formula, space group, case, method, remark, formation energy from the elements [eV atom⁻¹]
Ni2BrCl3, P-1, "P-1 chemical order, 50% hetero-pairs", SevenNet-0 (machine-learned potential), doubtful: it includes the strain energy of another functional's geometry, -0.46
MgCdRh8Zn4Sn2, I4/mmm, -, r2SCAN+D3(BJ)-ATM+SOC, -, -0.50
Co-Ag-Cu compound Co3AgCu4, Cm, -, hybrid DFT (HSE06), doubtful: it includes the strain energy of another functional's geometry, 0.12
Sc-Ti-Ir compound ScTiIr2, P4/mmm, -, RPA@r2SCAN, doubtful: it includes the strain energy of another functional's geometry, -0.97
SrRh2SiGe, Cm, -, hybrid DFT (HSE06), -, -1.00
gallium aluminum arsenide (Ga2AlAs3), Cmc21, "Cmc21 chemical order, 56% hetero-pairs", DFT (PBEsol), -, -0.34
strontium magnesium bromide (Sr2MgBr6), C2/m, -, rev-vdW-DF2, -, -2.16
Cu3AsTe4, Pm, -, r2SCAN-L, doubtful: it includes the strain energy of another functional's geometry, -0.01
magnesium manganese fluoride (MgMnF6), P312, -, RPA@r2SCAN, doubtful: it includes the strain energy of another functional's geometry, -2.91
Cu6GeWSe8, F-43m, -, PET-OMAD-S (machine-learned potential), -, -0.27
Li5Fe2Cr5O12, C2, -, PBE+U, -, -2.20
scandium palladium boride (ScPd3B), Pm-3m, -, hybrid DFT (HSE06), -, -0.69